Calculations on Na3La2HoSe6 (space group C2/m) with r²SCAN+rVV10 yield a mean Na Bader volume of 9.8 Å3, a mean La Bader volume of 21.8 Å3, a mean Ho Bader volume of 16.2 Å3 and a mean Se Bader volume of 39.1 Å3.
Calculations on HPoRb (space group Amm2) with r²SCAN+rVV10 yield a mean Rb Bader volume of 31.1 Å3, a mean H Bader volume of 8.7 Å3 and a mean Po Bader volume of 56.1 Å3.
Calculations on Hf9Mo4Si (space group P63/mmc) with DFT (r2SCAN) yield a mean Hf Bader volume of 18.3 Å3, a mean Mo Bader volume of 22.4 Å3 and a mean Si Bader volume of 25.0 Å3.
With DFT (r2SCAN), we obtain for Mg2In9Bi (space group P4/mmm) a mean Mg Bader volume of 8.7 Å3, a mean In Bader volume of 28.7 Å3 and a mean Bi Bader volume of 31.9 Å3.